DFT results

crystal, symmetry, method, result, experimental value
ScAgCaTe3, C2/m, r2SCAN+rVV10, bulk modulus 49 GPa, -
Ir3CoCr4, I4/mmm, DFT (r2SCAN), "electrons per atom (filled shells, Cr 3d) 5.0; band centre from the Fermi level (filled shells, Cr 3d) -2.02 eV; electrons per atom (filled shells, Co 3d) 7.8; band centre from the Fermi level (filled shells, Co 3d) -1.91 eV; electrons per atom (filled shells, Ir 5d) 7.9; band centre from the Fermi level (filled shells, Ir 5d) -3.34 eV", -
SrCoN3, C2/m, DFT (r2SCAN), bulk over shear modulus 3.38; longitudinal sound speed 4.41 km/s; transverse sound speed 2.03 km/s; mean sound speed 2.29 km/s; Debye temperature 267 K; minimum lattice thermal conductivity 0.72 W/(m K), -
CoSr2SbO6, I4/mmm, DFT (r2SCAN), Neel temperature 94 K; mean field temperature 165 K; Curie Weiss temperature -353 K; magnon bandwidth 38 meV; fastest magnon speed 22 km/s; slowest magnon speed 7.3 km/s, CoSr2SbO6 (phase not stated): Néel temperature 35 K (approximate)
In6YCa, P4/mmm, DFT (r2SCAN), permittivity at 633 nm (ε1) -25; permittivity at 633 nm (ε2) 23, -
LaUMoO6, P-31c, r2SCAN+U, nearest neighbours (U–O) 2.09 Å; nearest neighbours (Mo–O) 2.12 Å; nearest neighbours (La–O) 2.45 Å, -
Ca3Na2Cl8, C2/m, r2SCAN+rVV10 shifted to the HSE06 gap, refractive index at long wavelengths 1.62; electronic permittivity 2.62; refractive index at 589 nm 1.64; birefringence at long wavelengths 0.014; birefringence at 589 nm 0.015; Abbe number 46, -
ULi2Cs3Br9, P-3m1, r2SCAN+U, energy above hull 16 meV/atom; density 4.30 g/cm³, -
K2LiCdBr5, Cmc21, r2SCAN+rVV10, formation energy -1.62 eV/atom, -
Al3NiCo2, P4/mmm, DFT (r2SCAN), states at the Fermi level 0.32 per eV per atom, -
VGaLiO4, C2/m, r2SCAN+U, electron mass (at 5° from the normal to the bc plane) 1.9 m_e; electron mass (along b) 3.5 m_e; electron mass (at 5° from c) 8.3 m_e, -
C11H11NO3S2, P-1, r2SCAN+rVV10, "electrons per atom (filled shells, N 2p) 1.8; band centre from the valence band top (filled shells, N 2p) -8.25 eV; electrons per atom (filled shells, S 3p) 3.8; band centre from the valence band top (filled shells, S 3p) -2.83 eV", -
RaPa(PO4)2, C2/c, hybrid DFT (HSE06), calculated least direct gap 3.37 eV, -
TlICl, I4/mmm, r2SCAN+rVV10 shifted to the HSE06 gap, calculated onset above band gap 0.23 eV; onset of direct absorption at 10 per μm 2.91 eV; direct absorption at 589 nm 0.00 per μm; efficiency of an ideal solar cell 0.5 μm thick by direct absorption 8.5 %, -
La4AsS3, Pm-3m, r2SCAN+rVV10, reflectance (450 nm) 20 %; reflectance (550 nm) 15 %; reflectance (633 nm) 12 %; reflectance (650 nm) 16 %, -
Rb2NbF7, C2/c, DFT (r2SCAN), mean Bader basin volume (Rb) 26.6 Å³; mean Bader basin volume (Nb) 8.4 Å³; mean Bader basin volume (F) 15.3 Å³, -
ordered Mg2.5Zn2.5Pd, Immm, DFT (r2SCAN), reflectance (450 nm) 69 %; reflectance (550 nm) 68 %; reflectance (633 nm) 73 %; reflectance (650 nm) 73 %, -
Ag3RhP2O8, C2/m, DFT (r2SCAN), hole mass (along b) 2.0 m_e; hole mass (along a) 2.1 m_e; hole mass (normal to the ab plane) 41 m_e, -
TiNiSi-type CoMnGe, -, DFT (r2SCAN), resistivity times mean free path along worst axis 43.4 ×10⁻¹⁶ Ω m²; spin polarisation of current 98 %, -
SmAg(C2O4)(SO4)·2H2O, P2_1/c, r2SCAN+rVV10, nearest neighbours (H–O) 0.97 Å; nearest neighbours (C–O) 1.24 Å; nearest neighbours (S–O) 1.46 Å; nearest neighbours (Ag–O) 2.25 Å; nearest neighbours (Sm–O) 2.39 Å, -
Np2CaRb3O9, P3m1, r2SCAN+U, mean Bader basin volume (Rb) 22.6 Å³; mean Bader basin volume (Ca) 12.0 Å³; mean Bader basin volume (Np) 13.7 Å³; mean Bader basin volume (O) 14.9 Å³, -
Sn2Zn2Y, Cmcm, DFT (r2SCAN), reflectance (450 nm) 66 %; reflectance (550 nm) 63 %; reflectance (633 nm) 62 %; reflectance (650 nm) 62 %, -
Y2Pt4InAl3, P-4m2, DFT (r2SCAN), colour CIELAB (L*) 80; colour CIELAB (a*) -4; colour CIELAB (b*) 22; colour CIELAB (C*) 22, -
AuKCl4, P2_1/c, r2SCAN+rVV10, hole mass (at 2° from c) 2.1 m_e; hole mass (along b) 5.6 m_e; hole mass (at 2° from the normal to the bc plane) 21 m_e, -